* (010) Fe2Ir surface (space group No. 63): r2SCAN surface energy γ 2.18 J m-2
* (010) Ti4GeSi7 surface (space group No. 24): r2SCAN surface energy γ 1.94 J m-2
* Na3OBr (space group Pm-3m), (210) surface: r2SCAN surface energy γ 0.60 J m-2
* (103) TiMnPt2 surface (space group No. 123): r2SCAN surface energy γ 1.91 J m-2
* (311) ZrW2 surface (space group No. 227): r2SCAN surface energy γ 3.11 J m-2
* (111) Sc3Au4Zn2 surface (space group No. 38): r2SCAN surface energy γ 1.27 J m-2
* (011) CuSbTe surface (space group No. 60): r2SCAN surface energy γ 0.35 J m-2
* (110) Hg3ZnTe4 surface (space group No. 121): r2SCAN surface energy γ 0.19 J m-2
* (100) Ti3Ni4As4 surface (space group No. 71): r2SCAN surface energy γ 1.17 J m-2
* (001) Ti4MoCo surface (space group No. 38): r2SCAN surface energy γ 2.15 J m-2
* (112) KFe2GeN surface (space group No. 63): r2SCAN surface energy γ 0.72 J m-2
* Rh3Ge (space group I4/mcm), (211) surface: r2SCAN surface energy γ 2.05 J m-2
* (102) Pd4InSi surface (space group No. 26): r2SCAN surface energy γ 1.32 J m-2
* (111) MgAl2GeN4 surface (space group No. 121): r2SCAN (remark: may be polar) surface energy γ 2.65 J m-2
* (11-20) Y10NiAl3 surface (space group No. 194): r2SCAN surface energy γ 1.13 J m-2
* Sr3In2O5F2 (space group I4/mmm), (101) surface: r2SCAN (remark: perhaps lowered by a distortion) surface energy γ 0.80 J m-2
* (21-31) CaNi3Zn2 surface (space group No. 191), spin polarization neglected: r2SCAN surface energy γ 1.54 J m-2
* (101) chalcopyrite AuInTe2 surface: r2SCAN+rVV10 (remark: perhaps lowered by a distortion) surface energy γ 0.31 J m-2
* (110) Fe10AlB3 surface (space group No. 225): r2SCAN surface energy γ 2.39 J m-2
* YAlSe3 (space group Pm), (101) surface: r2SCAN+rVV10 surface energy γ 0.52 J m-2
* (312) Hf3CuSi3 surface (space group No. 12): r2SCAN surface energy γ 2.04 J m-2
* (001) In2GeSe surface (space group No. 122): r2SCAN surface energy γ 0.64 J m-2
* (103) CuPdS2 surface (space group No. 131): r2SCAN surface energy γ 0.64 J m-2
* (11-1) wolframite-type magnesium molybdate surface: r2SCAN surface energy γ 0.75 J m-2